First-principles data

ZnCN2 (zinc carbodiimide) (space group #122), under 4 GPa by DFT-PBEsol -> lowest optical-branch frequency at the BZ center (negative for an imaginary mode) 48.44 cm-1